r²SCAN gives aluminium oxide (Al₂O₃) (R-3) (-1% uniaxial deformation along [0001]) (remark: doubtful) a hole mass (harmonic mean over directions) of 1.597 m_e.